Computed values

## PtS2 in R-3m, holes
HSE06 + SOC results
S at carrier concentration 1e+18 cm⁻³ and T = 600 K: 714 uV/K
S at carrier concentration 1e+19 cm⁻³ and T = 600 K: 516 uV/K
S at carrier concentration 1e+20 cm⁻³ and T = 600 K: 317 uV/K
S at carrier concentration 1e+21 cm⁻³ and T = 600 K: 118 uV/K